Calculated properties

Q: What does ωB97X-D3(BJ) give for the ligand-exchange TS, Nb(CH3)3Cl2 + SiH3N(CH3)2 → Nb(N(CH3)2)(CH3)2Cl2 + SiH3CH3, in the gas phase (on the singlet potential energy surface)?
A: The Nb-C distance (breaking bond) is 2.43 Å, the Nb-C Mayer bond order (breaking bond) is 0.55, the Si-N distance (breaking bond) is 1.87 Å, the Si-N Mayer bond order (breaking bond) is 0.72, the Nb-N distance (forming bond) is 2.22 Å and the Nb-N Mayer bond order (forming bond) is 0.50.

Task: estimate the ωB97X-D3(BJ) result for gaseous Nb(iPr)Cl4⁺ (doublet, cation of: tetrachloro(isopropyl)niobium).
Answer: Nb-C distance (center to ligand) 2.792 Å, Nb-Cl distance (center to ligand) 2.214 Å, smallest C-Nb-Cl angle 78 degrees, largest C-Nb-Cl angle 177 degrees, smallest Cl-Nb-Cl angle 99 degrees and largest Cl-Nb-Cl angle 118 degrees